{"formula": "non-crystalline Si4O5N2", "case": "one CO molecule, at one cell's lowest site, centred 3.12 Å from the nearest atom of the undisturbed glass, closest contact O to O 2.99 Å, at rest", "xc": "r2SCAN+rVV10", "remark": "a learned potential made the glass; for the intact gas, which may also react with the glass", "QTAIM charge of the molecule [e]": -0.01, "bond distance within the molecule [angstrom]": 1.136, "maximum atomic displacement of the glass [angstrom]": 0.04, "strain energy E_strain of the host glass [eV]": 0.01}